optB88-vdW run on Hf1 O8 Ti2 W1 (space group No. 35), neutral Hf-on-Ti antisite defect (Hf_Ti) (site 1 of 2), 24-atom supercell, referenced to the pure elements (remark: doubtful: it includes the strain energy of another functional's geometry) finished: formation enthalpy = -0.36 eV
PBEsol run on In1 N2 Sc1 (space group No. 59) finished: total (electronic + ionic) dielectric constant = 42.1